Calculated properties

La2CdSe4 (space group I-42d) / r²SCAN+rVV10 / magnetic moment 0.00 μ_B/atom
scandium palladium antimonide (ScPd2Sb) (space group #225), (110)-oriented surface / r2SCAN / E_vac − EF 4.09 eV
Pd-Be-Al compound PdBe3Al2 (space group #166) / r2SCAN / D_calc 4.50 g/cm3 / ΔE vs. competing phases 68 meV per atom / cohesive energy Ec 4.08 eV per atom / D(EF) 0.25 per eV per atom
Ti3Cd2 (space group P-3m1) / r2SCAN (remark: the magnetic order is undecided) / maximum local moment m_max 0.45 μB / saturation magnetisation μ_0M_s 0.00 T / magnitude of the spin polarization at the Fermi level 0.0 % / FM stabilisation energy against the most favourable competing order -4 meV per magnetic atom
cesium neodymium telluride (CsNdTe4) (space group #125) / r²SCAN+rVV10 / D_calc 5.71 g/cm3 / ΔE vs. competing phases 1 meV per atom
NaMgGeSe3 (space group P-31m) / r²SCAN+rVV10 / D_calc 4.14 g/cm3 / ΔE vs. competing phases -22 meV per atom / cohesive energy Ec 3.54 eV per atom
NaAs4O6Cl (space group Cm) / vdW-DF3-opt2 / D_calc 3.66 g/cm3 / ΔE vs. competing phases 36 meV per atom
Rh2BaGeSi(001) surface (space group #107), another cut / r2SCAN / surface formation energy 0.94 J m⁻²
CsTlF2 (space group P21/m) / r2SCAN / mean atomic volume 24.9 A^3/atom
strontium calcium palladium oxide (SrCaPdO3) (space group #44), (112)-oriented surface / r²SCAN+rVV10 (remark: may be polar) / surface formation energy 1.44 J m⁻²
LiMg3 (space group P4/mmm) / r2SCAN / calculated band gap 0.00 eV
silver bismuth iodide (Ag3Bi5I12) (space group #146) / r2SCAN / magnetic moment 0.00 μ_B/atom
L12 Co3Cr / PBE / formation energy from the elements 0.03 eV per atom
C-face 3C-SiC(111) terminated with 2/3 N and 1/3 CH3 under +1% strain / HSE06 / ionisation potential Ip 5.61 eV / electron affinity χ 3.45 eV
AgInSn2S6 (space group C2/m) / PBEsol / formation energy from the elements -0.42 eV per atom
SrCa4O5 (space group C2/m) / r2SCAN / self-trapped hole (STH) binding energy 0.26 eV / self-trapped hole level depth 1.01 eV